First-principles data

Formula  System  Method  Isotropic component of the boron-11 hyperfine interaction [MHz]  b(¹¹B) (A∥ = a + 2b) [MHz]  Nuclear quadrupole coupling constant of ¹¹B [MHz]  Site spin magnetisation (Voronoi-cell integration) [electrons]
cubic BN  cobalt-on-boron substitution (Co_B), charge +1, spin 1/2, about Cs symmetry, nucleus: B with 4 N at 1.55 to 1.56 Å, 2.64 Å from the atom with the most spin, mean of 2 alike  PBEsol on HSE06 geometries  4.71  1.22  0.35  0.007